Calculated properties

KNi₂S₂ (space group I4/mmm) by DFT-r2SCAN -> width of hyperbolic range 0.14 eV, mean interband ε2 from 800 to 2500 nm 5.4
La6As3TeS2 (space group C2/m) by r2SCAN+rVV10 -> width of hyperbolic range 0.00 eV, mean interband ε2 from 800 to 2500 nm 1.3
LaAg2Zn10 (space group Fmmm) by DFT-r2SCAN -> width of hyperbolic range 0.00 eV, mean interband ε2 from 800 to 2500 nm 55
Mg₁₃Ga₃ (space group Amm2) by DFT-r2SCAN -> width of hyperbolic range 0.00 eV, mean interband ε2 from 800 to 2500 nm 91